Simulation summary

| formula | space group | case | method | remark | result |
|---|---|---|---|---|---|
| tetragonal CsAuI$_{3}$ perovskite | - | electron transport | r²SCAN + SOC | The undoped crystal's own electrons and holes change the coefficient by 10 μV/K or more up to 10¹⁸ per cm³ at 600 K and up to 10¹⁹ at 900 K, and the second set's often at heavier doping and lower temperature too. Those values hang on the gap, and on giving electrons and holes the same relaxation time. r2SCAN usually makes a gap too narrow. HSE06 gives these bands a gap of 0.73 eV | absolute Seebeck coefficient S(T = 900 K) at doping level N = 1e+18 cm⁻³ -90 μV/K; absolute Seebeck coefficient S(T = 900 K) at doping level N = 1e+19 cm⁻³ -227 μV/K; absolute Seebeck coefficient S(T = 900 K) at doping level N = 1e+20 cm⁻³ -214 μV/K; absolute Seebeck coefficient S(T = 900 K) at doping level N = 1e+21 cm⁻³ -61 μV/K |
| orthorhombic Y(NH$_{3}$)(BH$_{4}$)$_{3}$ | Cmc2$_{1}$ | hole carriers | HSE06 + SOC | - | absolute Seebeck coefficient S(T = 300 K) at doping level N = 1e+18 cm⁻³ 658 μV/K; absolute Seebeck coefficient S(T = 300 K) at doping level N = 1e+19 cm⁻³ 460 μV/K; absolute Seebeck coefficient S(T = 300 K) at doping level N = 1e+20 cm⁻³ 265 μV/K; absolute Seebeck coefficient S(T = 300 K) at doping level N = 1e+21 cm⁻³ 97 μV/K |